We ran r²SCAN on an O vacancy near the interface of SiO₂ on Si₃N₄ (1.4 Å into the amorphous SiO2 from interface 2, at a site bonded to 2 Si) (remark: one site in one model; shallow levels aren't counted; the defect moves or rebonds away from this site) and found that its stable charge across the gap of amorphous Si3N4 is 0.00 e.